Computed values

crystal & space group & theory & result & expt. \\
\hline
Al$_3$AuSr & I4mm & r²SCAN & cell volume per atom 21.4 Å3/atom & - \\
NbSbO4 & P-1 & r²SCAN & G 38.7 GPa; E 96.6 GPa; Poisson ratio (ν) 0.25; density 5.53 g/cm^3; bulk modulus B 61.0 GPa; universal elastic anisotropy index 1.7 & NbSbO4 (stibiocolumbite, Pna21): density 5.68 g/cm³ (calculated from unit cell, X-ray) \\
V$_8$Ti & I4/mmm & r²SCAN & slope of ln(magnetic moment) vs. ln(volume) 12.0; bulk modulus B 134 GPa & - \\
Sc$_3$TeCl$_7$ & P3m1 & r2SCAN+rVV10 shifted to the HSE06 gap & refractive index in the long-wavelength limit 2.01; electronic contribution to the dielectric constant 4.05; real refractive index (589 nm) 2.12; long-wavelength birefringence 0.062; birefringence at a wavelength of 589 nm 0.091; constringence 10 & - \\